DFT results

Crystal; Space group; Method; Calculated smallest direct gap [eV]
ScInGa2O6; R3; HSEsol; 4.588